r2SCAN+rVV10 predicts that KCuS (P63/mmc, No. 194) has a K_0 of 50 GPa. r²SCAN predicts that Ti3CuC2 (P63/mmc, No. 194) has a modulus of rigidity of 46.6 GPa and an E of 128 GPa.